DFT results

orthorhombic CeFe2BeB5 (Imm2, No. 44), (112) slab
functional: r2SCAN meta-GGA
surface energy per unit area: 1.98 J m-2

monoclinic BiFeMoSbO7 (Cc, No. 9), (010) slab
functional: r2SCAN+rVV10
surface energy per unit area: 0.95 J m-2

monoclinic KTiTe2 (P2/c, No. 13), (10-1) slab
functional: r2SCAN meta-GGA
surface energy per unit area: 0.18 J m-2

chalcopyrite ZnGeSb2 (I-42d), (116) surface
functional: r2SCAN meta-GGA
surface energy per unit area: 0.57 J m-2

monoclinic FeSi (P21/c, No. 14), (010) slab
functional: r2SCAN meta-GGA
surface energy per unit area: 1.94 J m-2

orthorhombic TlMgGaF6 (Imma, No. 74), (101) slab
functional: r2SCAN meta-GGA
remark: may be polar
surface energy per unit area: 0.64 J m-2

rhombohedral Li6LaAs3 (R-3m, No. 166), (10-14) slab
functional: r2SCAN meta-GGA
surface energy per unit area: 0.61 J m-2

IrGe (Pnma), (010) surface
functional: r2SCAN meta-GGA
surface energy per unit area: 1.72 J m-2

rhombohedral Cs2SrCdI6 (R3, No. 146), (10-17) slab
functional: r2SCAN+rVV10
surface energy per unit area: 0.19 J m-2

cubic Ta6ReAu (Pm-3, No. 200), (321) slab
functional: r2SCAN meta-GGA
surface energy per unit area: 2.96 J m-2

trigonal V11MnGa6N6 (P31m, No. 157), (10-12) slab
functional: r2SCAN meta-GGA
surface energy per unit area: 2.09 J m-2

hexagonal Nb3Mn3ZnSi2 (P-6, No. 174), (20-21) slab
functional: r2SCAN meta-GGA
surface energy per unit area: 2.33 J m-2

monoclinic KHgSn (C2/m, No. 12), (10-1) slab
functional: r2SCAN+rVV10
surface energy per unit area: 0.34 J m-2

trigonal KFeO2 (P31c, No. 159), (11-20) slab
functional: r2SCAN meta-GGA
surface energy per unit area: 0.69 J m-2

orthorhombic ErCoO3, (130) slab, no spin
functional: r2SCAN+rVV10
remark: may be polar
surface energy per unit area: 2.28 J m-2

triclinic PdTe15O31 (P1, No. 1), (20-1) slab
functional: r2SCAN+rVV10
surface energy per unit area: 0.57 J m-2

monoclinic CuCdAlTe3 (Cm, No. 8), (11-2) slab
functional: r2SCAN+rVV10
surface energy per unit area: 0.51 J m-2

Li2Mn2GeO5 (Imm2), (110) surface
functional: r2SCAN meta-GGA
surface energy per unit area: 0.85 J m-2

orthorhombic InGaGeTe (Pmma, No. 51), (110) slab
functional: r2SCAN+rVV10
surface energy per unit area: 0.62 J m-2

trigonal Cr2Zn (P-3m1, No. 164), (01-11) slab
functional: r2SCAN meta-GGA
surface energy per unit area: 1.54 J m-2

hexagonal Na2HgSn (P63/mmc, No. 194), (11-20) slab
functional: r2SCAN+rVV10
surface energy per unit area: 0.53 J m-2

orthorhombic LaMoN3 (Pna21, No. 33), (111) slab
functional: r2SCAN meta-GGA
surface energy per unit area: 1.25 J m-2

monoclinic V8MoGe (P2/m, No. 10), (21-1) slab
functional: r2SCAN meta-GGA
surface energy per unit area: 2.38 J m-2

PaTiN3 (Pnma), (001) surface
functional: r2SCAN meta-GGA
surface energy per unit area: 1.58 J m-2